Calculations on a free-standing (110) slab of tetragonal (P42/nmc) ZrO₂ with 6 cation layers (indexing cell 3.6 Å × 3.6 Å × 5.2 Å, H₂O uptake of 4 per 26 Å² per side) with r2SCAN+rVV10 (remark: not checked against measurements) yield an ECN of cation layer 1 from each surface, averaged over the two sides of 7.7, an ECN of cation layer 2 from each surface, averaged over the two sides of 6.3 and an ECN of cation layer 3 from each surface, averaged over the two sides of 6.8.
With r2SCAN+rVV10, we obtain for a free-standing (100) slab of tetragonal (P42/nmc) HfO₂ with 8 cation layers (indexing cell 3.6 Å × 3.6 Å × 5.2 Å, H₂O uptake of 2 per 37 Å² per side) (remark: not checked against measurements) an ECN of cation layer 1 from each surface, averaged over the two sides of 6.3, an ECN of cation layer 2 from each surface, averaged over the two sides of 7.05, an ECN of cation layer 3 from each surface, averaged over the two sides of 6.6 and an ECN of cation layer 4 from each surface, averaged over the two sides of 6.75.
With r2SCAN+rVV10, we obtain for a free-standing (110) slab of tetragonal (P42/nmc) Hf₀.₅Zr₀.₅O₂ with 12 cation layers (clean slab, Hf and Zr on alternating planes, indexed to a 3.6 × 3.6 × 5.2 Å bulk cell) (remark: not checked against measurements; it may have no barrier to the lower form; only metastable) an effective co-ordination number of cation layer 1, counting inwards from the face whose vacuum level is higher of 4.8, an effective co-ordination number of cation layer 2, counting inwards from the face whose vacuum level is higher of 6.1, an effective co-ordination number of cation layer 3, counting inwards from the face whose vacuum level is higher of 6.7, an effective co-ordination number of cation layer 4, counting inwards from the face whose vacuum level is higher of 6.7, an effective co-ordination number of cation layer 5, counting inwards from the face whose vacuum level is higher of 6.9 and an effective co-ordination number of cation layer 6, counting inwards from the face whose vacuum level is higher of 6.6.
With r2SCAN+rVV10, we obtain for a free-standing (10-10) film of 6 cation layers cut from wurtzite (P63mc) ZnO (2×1 cell, with 1 × (O replaced by 2 Cl) on each face per 34 Å² cell) (remark: not checked against measurements) an ECN of cation layer 1 from each surface, averaged over the two sides of 4.0, an ECN of cation layer 2 from each surface, averaged over the two sides of 4.0 and an ECN of cation layer 3 from each surface, averaged over the two sides of 4.0.